DFT results

According to r2SCAN+D3(BJ)-ATM+SOC, Sn3S3Se2Te [#146] has a mean atomic volume of 26.0 Å³/atom.